Calculated properties

* monoclinic Y₆Zn₅Sn [C2/m, no. 12], In_Zn defect (site 2 of 3), substitution level 1/10: r²SCAN-L density of states within about 0.4 eV of the Fermi energy 0.687 states/eV per atom
* rock-salt HfN [Fm-3m], Au substituting for Hf, 1 in 27: HSE06 density of states within about 0.4 eV of the Fermi energy 0.219 states/eV per atom
* Ga5N2P2Sb [Cm], neutral Ga vacancy (site 3 of 5), 30-atom cell: r²SCAN density of states within about 0.4 eV of the Fermi energy 0.167 states/eV per atom
* MgZrPd [P31m], neutral B interstitial, 27-atom cell: r²SCAN+D3(BJ)+SOC (remark: doubtful: the average over energy may be far from the value at the Fermi level itself, and can even change the other way) density of states within about 0.4 eV of the Fermi energy 0.718 states/eV per atom
* rhombohedral Ti₅Al₂CN₂ [R-3m, no. 166], Zr_Ti defect (next to 6 N), substitution level 1/20: vdW-DF2 density of states within about 0.4 eV of the Fermi energy 0.468 states/eV per atom
* monoclinic Sc₃MoN₄ [P2/c, no. 13]: PBEsol density of states within about 0.4 eV of the Fermi energy 0.206 states/eV per atom, G_Hill 171.8 GPa, E_Hill 419.2 GPa, Voigt-Reuss-Hill Poisson ratio ν_VRH 0.220, speed of sound (longitudinal, polycrystalline) 9.222 km/s, polycrystalline shear wave velocity 5.524 km/s
* trigonal Ni₂In₂Bi [P3m1, no. 156], Pb_Bi defect, substitution level 1/6: r²SCAN+SOC density of states within about 0.4 eV of the Fermi energy 0.476 states/eV per atom
* U2N3 [P-3m1]: v2-sregTM density of states within about 0.4 eV of the Fermi energy 0.838 states/eV per atom, spin polarization ratio near the Fermi energy 75.81 %, largest local magnetic moment (spin contribution) 1.518 μB